{"formula": "RhCo2Al3", "sg": "P4/mmm", "xc": "GGA-PBEsol", "cell volume per atom [Å^3/atom]": 11.9}
{"formula": "SrPtBi2", "sg": "Cmmm", "xc": "OFR2", "remark": "doubtful", "Fermi-surface average of vF [10⁵ m/s]": 4.841}
{"formula": "TaAu3", "sg": "Pmmn", "xc": "r²SCAN", "formation energy from the elements [eV atom⁻¹]": -0.01}
{"formula": "AlP (aluminum phosphide)", "sg": "P42/mnm", "case": "+1.5% uniaxial strain along [001]", "xc": "r²SCAN", "average Poisson strain [%]": -0.476}
{"formula": "Cu2InGaSe3S", "sg": "P1", "xc": "r²SCAN", "cell volume per atom [Å^3/atom]": 22.3}
{"formula": "Ag2YInI6", "sg": "R3", "xc": "HSE06", "me* [m0]": 0.54}
{"formula": "SeS2 (selenium disulfide)", "sg": "C2", "xc": "rVV10", "calculated VBM–CBM gap [eV]": 1.42}
{"formula": "Mg2HfO4", "sg": "C2/m", "xc": "r²SCAN", "cell volume per atom [Å^3/atom]": 12.6}